Calculated properties

With RPBE//r2SCAN+rVV10, we obtain for the reaction H(g) → H(surface) on H adsorbed on clean cubic TaN(100), coverage 5.2 nm⁻² (0.77 nm² surface cell) (remark: not checked against measurements; r2SCAN+rVV10's magnetism here may be an artefact; the slab may be too thin; the starting surface has a lower form) a mean ΔE_rxn from zero up to this coverage of -2.48 eV.

Calculations on the reaction 1/2 N2(g) → N(surface) on initially clean Mo(211) after adsorption of 1.0 N atoms per nm² (0.97 nm² surface cell) with rev-vdW-DF2//r2SCAN+rVV10 (remark: r2SCAN+rVV10 missed its lab check; r2SCAN+rVV10's magnetism here may be an artefact) yield a mean ΔE_rxn from zero up to this coverage of -1.46 eV.

Calculations on the reaction Br(g) → Br(surface) on initially bare CoSi2(111), ending in a Si-Co-Si trilayer, after adsorbing 3.6 Br per nm² (1.10 nm² cell) with RPBE//r2SCAN+rVV10 (remark: not checked against measurements) yield a mean ΔE_rxn from zero up to this coverage of -2.30 eV.

With RPBE//r2SCAN+rVV10, we obtain for the reaction OH(surface) + HCl(g) → Cl(surface) + H2O(g) on rearranged form of hydroxylated hexagonal La2O3(0001), with OH, after replacing 5.0 OH per nm² by Cl (1.20 nm² cell) (remark: not checked against measurements; a rebuilt layer, which a real surface needn't reach) a coverage-averaged reaction energy, 2.5 nm⁻² → this coverage of -0.62 eV.

Calculations on the reaction NH2(surface) + 1/2 Br2(g) → Br(surface) + 1/2 N2(g) + H2(g) on AlN(10-10), with one NH2 on each top Al and one H on each top N, after replacing 6.5 NH2 per nm² by Br (0.93 nm² cell) with rev-vdW-DF2//r2SCAN+rVV10 (remark: not checked against measurements) yield a mean ΔE_rxn from zero up to this coverage of -0.17 eV.

With r2SCAN+rVV10, we obtain for the reaction 1/2 Br2(g) → Br(surface) on initially clean Ir(100) after adsorption of 0.9 Br atoms per nm² (1.18 nm² surface cell) (remark: this method missed its lab check) a mean ΔE_rxn from zero up to this coverage of -2.35 eV.

Calculations on the reaction HCl(g) → HCl(surface, split or whole) on β-Si3N4(10-10) with 4.5 NH2 and 4.5 NH per nm², after adsorbing 6.0 HCl per nm² (1.32 nm² cell) with r2SCAN+rVV10 (remark: not checked against measurements) yield a mean ΔE_rxn from zero up to this coverage of -1.14 eV and a coverage-averaged reaction energy, 4.5 nm⁻² → this coverage of -0.87 eV.

Calculations on the reaction Cl(g) → Cl(surface) on initially bare GaAs(110), after adsorbing 13.3 Cl per nm² (1.35 nm² cell) with HSE06//r2SCAN+rVV10 (remark: r2SCAN+rVV10 missed its lab check on metals; a rebuilt layer, which a real surface needn't reach) yield a mean ΔE_rxn from zero up to this coverage of -2.75 eV.

With HSE06//r2SCAN+rVV10, we obtain for the reaction HCl(g) → Cl(surface) + 1/2 H2(g) on clean Si₀.₅Ge₀.₅(100)-p(2×2) with asymmetric dimers after uptake of 3.3 Cl/nm² (1.23 nm² surface cell) (remark: r2SCAN+rVV10 missed its lab check on metals; one random arrangement of the alloy) a mean ΔE_rxn from zero up to this coverage of -1.46 eV.

With r2SCAN+rVV10, we obtain for the reaction O(surface) + 1/2 S2(g) → S(surface) + 1/2 O2(g) on initially bare rutile GeO2(110), after replacing 5.6 O per nm² by S (1.07 nm² surface cell) (remark: not checked against measurements; a rebuilt layer, which a real surface needn't reach; sensitive to the slab's thickness) a mean ΔE_rxn from zero up to this coverage of 1.74 eV.

With RPBE//r2SCAN+rVV10, we obtain for the reaction HBr(g) → Br(surface) + 1/2 H2(g) on initially bare Rh(100), after adsorbing 3.5 Br per nm² (1.15 nm² cell) (remark: r2SCAN+rVV10 missed its lab check) a mean ΔE_rxn from zero up to this coverage of -1.35 eV.

With RPBE//r2SCAN+rVV10, we obtain for the reaction 1/2 I2(g) → I(surface) on clean (2×2) adatom-reconstructed Si(111) surface, with rest atoms, after uptake of 1.3 I atoms/nm² (1.53 nm² surface cell) (remark: r2SCAN+rVV10 missed its lab check on metals; a rebuilt layer, which a real surface needn't reach) a mean ΔE_rxn from zero up to this coverage of -1.58 eV.

With (RPA+rSE)@PBEsol//r2SCAN+rVV10, we obtain for the reaction O(surface) + 2 HCl(g) → 2 Cl(surface) + H2O(g) on initially bare α-quartz SiO2(0001), closed by siloxane bridges, after replacing 0.7 O per nm² by 2 Cl each (1.44 nm² cell) (remark: not checked against measurements; a rebuilt layer, which a real surface needn't reach) a mean ΔE_rxn from zero up to this coverage of 0.24 eV.

Calculations on the reaction H2O(g) → O(surface) + H2(g) on Ge(100)-(2×1) + 1 H per dimer atom + 12.5 O/nm² (1.28 nm² surface cell) with r2SCAN+rVV10 (remark: this method missed its lab check on metals; a rebuilt layer, which a real surface needn't reach) yield a mean ΔE_rxn from zero up to this coverage of -0.26 eV.

Calculations on the reaction H(surface) + 1/2 Cl2(g) → Cl(surface) + 1/2 H2(g) on H-terminated 4H-SiC(000-1) (one H per top C) with 12.2 H per nm² replaced by Cl (0.98 nm² surface cell) with rev-vdW-DF2//r2SCAN+rVV10 (remark: r2SCAN+rVV10 missed its lab check on metals; a rebuilt layer, which a real surface needn't reach; on the hexagonally stacked one of this polytype's two terraces) yield a mean ΔE_rxn from zero up to this coverage of -0.24 eV.

With HSE06//r2SCAN+rVV10, we obtain for the reaction O(surface) + 1/2 S2(g) → S(surface) + 1/2 O2(g) on initially bare tetragonal SrTiO3(001), SrO-ended, after replacing 14.9 O per nm² by S (1.21 nm² surface cell) (remark: not checked against measurements; a rebuilt layer, which a real surface needn't reach; the slab may be too thin) a mean ΔE_rxn from zero up to this coverage of 1.92 eV.

With RPBE//r2SCAN+rVV10, we obtain for the reaction S(g) → S(surface) on C54-TiSi₂(001), restructured from the clean surface, after adsorbing 5.1 S per nm² (1.57 nm² surface cell) (remark: not checked against measurements; a rebuilt layer, which a real surface needn't reach) a mean ΔE_rxn from zero up to this coverage of -4.61 eV.

Calculations on the reaction O(surface) + 2 HCl(g) → 2 Cl(surface) + H2O(g) on rearranged form of bare monoclinic ZrO2(001), after replacing 2.8 O per nm² by 2 Cl each (1.07 nm² cell) with HSE06//r2SCAN+rVV10 (remark: not checked against measurements; a rebuilt layer, which a real surface needn't reach) yield a mean ΔE_rxn from zero up to this coverage of -1.61 eV and a coverage-averaged reaction energy, 0.9 nm⁻² → this coverage of -1.13 eV.

With RPBE//r2SCAN+rVV10, we obtain for the reaction N(g) → N(surface) on initially clean W(110) after adsorption of 10.6 N atoms per nm² (0.85 nm² surface cell) (remark: r2SCAN+rVV10 missed its lab check; a rebuilt layer, which a real surface needn't reach) a mean ΔE_rxn from zero up to this coverage of -6.24 eV.

Calculations on the reaction O(surface) + H2S(g) → S(surface) + H2O(g) on initially bare (100) surface of MgO after O→S exchange of 11.4 per nm² (1.41 nm² surface cell) with HSE06//r2SCAN+rVV10 (remark: not checked against measurements; a rebuilt layer, which a real surface needn't reach; the slab may be too thin) yield a mean ΔE_rxn from zero up to this coverage of 0.64 eV and a coverage-averaged reaction energy, 8.5 nm⁻² → this coverage of 0.54 eV.

With (RPA+rSE)@PBEsol//r2SCAN+rVV10, we obtain for the reaction 1/2 Br2(g) → Br(surface) on Br-adsorbed InP(110) (θ = 1.4 Br/nm², initially adsorbate-free surface) (1.47 nm² surface cell) (remark: r2SCAN+rVV10 missed its lab check on metals) a mean ΔE_rxn from zero up to this coverage of -1.40 eV.

With HSE06//r2SCAN+rVV10, we obtain for the reaction O(surface) + H2S(g) → S(surface) + H2O(g) on bixbyite Y₂O₃(111) − 6.2 O/nm² + 6.2 S/nm² (exchange on the bare surface) (1.94 nm² surface cell) (remark: not checked against measurements; a rebuilt layer, which a real surface needn't reach) a mean ΔE_rxn from zero up to this coverage of 0.02 eV and a coverage-averaged reaction energy, 4.6 nm⁻² → this coverage of 0.18 eV.

Calculations on the reaction HBr(g) → HBr(surface, split or whole) on initially bare α-Al₂O₃(1-102) slab carrying 4.1 adsorbed HBr per nm² (1.22 nm² surface cell) with r2SCAN+rVV10 (remark: not checked against measurements) yield a mean ΔE_rxn from zero up to this coverage of -2.05 eV and a coverage-averaged reaction energy, 1.6 nm⁻² → this coverage of -2.03 eV.

Calculations on the reaction 1/2 F2(g) → F(surface) on F-adsorbed ZrN(100) (θ = 19.1 F/nm², initially adsorbate-free surface) (0.84 nm² surface cell) with rev-vdW-DF2//r2SCAN+rVV10 (remark: not checked against measurements; a rebuilt layer, which a real surface needn't reach; the slab may be too thin) yield a mean ΔE_rxn from zero up to this coverage of -4.19 eV and a coverage-averaged reaction energy, 14.3 nm⁻² → this coverage of -3.60 eV.

With rev-vdW-DF2//r2SCAN+rVV10, we obtain for the reaction N(surface) + 3 HF(g) → 3 F(surface) + NH3(g) on initially bare NbN(100), after replacing 10.3 N per nm² by 3 F each (0.78 nm² surface cell) (remark: not checked against measurements; a rebuilt layer, which a real surface needn't reach; the slab may be too thin) a mean ΔE_rxn from zero up to this coverage of -2.12 eV and a coverage-averaged reaction energy, 7.7 nm⁻² → this coverage of -0.82 eV.

Calculations on the reaction HF(g) → HF(surface, split or whole) on initially bare α-MoO₃(010) slab carrying 7.0 adsorbed HF per nm² (1.29 nm² surface cell) with RPA@PBEsol//r2SCAN+rVV10 (remark: not checked against measurements; a rebuilt layer, which a real surface needn't reach; the slab may be too thin) yield a mean ΔE_rxn from zero up to this coverage of -0.34 eV.

Calculations on the reaction 1/2 Br2(g) → Br(surface) on initially bare Ag(111), after adsorbing 3.5 Br per nm² (0.86 nm² cell) with RPBE//r2SCAN+rVV10 (remark: r2SCAN+rVV10 missed its lab check) yield a mean ΔE_rxn from zero up to this coverage of -1.17 eV and a coverage-averaged reaction energy, 1.2 nm⁻² → this coverage of -1.21 eV.

With RPBE//r2SCAN+rVV10, we obtain for the reaction HF(g) → F(surface) + 1/2 H2(g) on initially clean Au(100) after adsorption of 0.7 F atoms per nm² (1.34 nm² surface cell) (remark: r2SCAN+rVV10 missed its lab check) a mean ΔE_rxn from zero up to this coverage of 1.08 eV.

Calculations on the reaction 1/2 Cl2(g) → Cl(surface) on Cl-adsorbed GaN(10-10) (θ = 6.1 Cl/nm², initially adsorbate-free surface) (0.99 nm² surface cell) with HSE06//r2SCAN+rVV10 (remark: not checked against measurements; a rebuilt layer, which a real surface needn't reach) yield a mean ΔE_rxn from zero up to this coverage of -1.37 eV and a coverage-averaged reaction energy, 4.1 nm⁻² → this coverage of -1.41 eV.

With rev-vdW-DF2//r2SCAN+rVV10, we obtain for the reaction O(surface) + 2 HF(g) → 2 F(surface) + H2O(g) on rearranged form of fluorinated wurtzite ZnO(10-10), with F, after replacing 4.5 O per nm² by 2 F each (1.34 nm² cell) (remark: not checked against measurements; a rebuilt layer, which a real surface needn't reach) a mean ΔE_rxn from zero up to this coverage of -0.83 eV.

With r2SCAN+rVV10, we obtain for the reaction HI(g) → I(surface) + 1/2 H2(g) on initially clean Al(100) after adsorption of 6.3 I atoms per nm² (1.27 nm² surface cell) (remark: this method missed its lab check; a rebuilt layer, which a real surface needn't reach) a mean ΔE_rxn from zero up to this coverage of -1.54 eV.

With rev-vdW-DF2//r2SCAN+rVV10, we obtain for the reaction O(surface) + 2 HF(g) → 2 F(surface) + H2O(g) on anatase TiO₂(101), fluorinated (5.2 terminal + 5.2 bridging F nm⁻²), with 2.6 O nm⁻² each exchanged for 2 F (1.16 nm² surface cell) (remark: not checked against measurements; a rebuilt layer, which a real surface needn't reach) a mean ΔE_rxn from zero up to this coverage of -0.68 eV and a coverage-averaged reaction energy, 1.7 nm⁻² → this coverage of -0.77 eV.